HfSiS [P4/nmm]; r2SCAN; bulk modulus: 141 GPa
MgZnS2 [Pna21], temperature: 300; Boltzmann equation in the hybrid HSE06; mean lattice thermal conductivity in HSE06 at 300 K: 12.83 W/(m K); lattice thermal conductivity in its worst direction at 300 K by the Boltzmann equation in HSE06: 12.29 W/(m K); ratio of the best direction's lattice thermal conductivity to the worst's at 300 K by the Boltzmann equation in HSE06: 1.09; mean width of the phonons, as a share of their frequency, at 300 K by the Boltzmann equation in HSE06: 1.01 %; share of the lattice thermal conductivity that is tunnelling between modes at 300 K by the Boltzmann equation in HSE06: 1.34 %
rhodium germanide (Rh5Ge3) [#55]; r2SCAN; magnetic moment: 0.00 μB per atom
Zr2CoNi intermetallic [#38]; r2SCAN; bulk modulus: 138 GPa
SrMg4Sn2 intermetallic [#136]; Meep, on r²SCAN+rVV10; wire-grid extinction ratio at 193 nm: 4.0 dB; wire-grid transmittance at 193 nm: 25 %
magnesium platinum silicide (Mg2PtSi2) [#12]; r2SCAN; magnetic moment: 0.00 μB per atom
Li2SiO3 [Cmc21]; HSE06; lattice thermal conductivity in its best direction at 300 K by the Boltzmann equation in HSE06: 14.15 W/(m K)
KCa(CO3)F [#187]; r2SCAN; shear modulus: 31 GPa; Young's modulus: 80 GPa
Ta5Ge3 [I4/mcm]; r2SCAN; density: 14.15 g/cm³; energy above competing phases: 21 meV/atom; cohesive energy: 6.82 eV/atom; states at Fermi level: 0.41 per eV per atom
Si3As4 [#215], temperature: 600, carriers: holes, doping: 19; r²SCAN's bands with HSE06's correction to the gap (with spin-orbit coupling); calculated band gap with spin-orbit coupling: 0.88 eV
Sr3GeO5 [I4cm]; r2SCAN; volume: 14.8 Å³ per atom
TbScS3 [Pnma]; r2SCAN; density: 4.67 g/cm³; energy above competing phases: 0 meV/atom